Simulation summary

## ScMgRhSn [F-43m], gap: HSE06, wavelength: 365, period: 100, width: 35, height: 150
Meep, on r²SCAN with the gap of HSE06 results
extinction ratio of the wire grid at 365 nm: 54.0 dB
TM transmittance of the wire-grid polarizer at 365 nm: 45 %

## dihafnium nitride (Hf2N) [P4_2/mnm]
Meep, on r²SCAN results
extinction ratio of the wire grid at 365 nm: 24.7 dB
TM transmittance of the wire-grid polarizer at 365 nm: 66 %